schafarzikite-type MgSb₂O₄ by Boltzmann equation in the hybrid HSE06 → coherence fraction κC/κL at 300 K (HSE06, BTE) 8.14 %, max-to-min anisotropy ratio of the phonon thermal conductivity at 300 K from HSE06 BTE calculations 1.88, LTC in the most thermally resistive direction at 300 K from the phonon Boltzmann equation at the HSE06 level 3.10 W/m·K, mean frequency-normalised phonon linewidth at 300 K from HSE06 Boltzmann transport 1.98 %, average κL at 300 K (HSE06, BTE) 4.01 W/m·K, κl,avg (HSE06, T = 300 K, grain size 20 nm) 2.07 W/m·K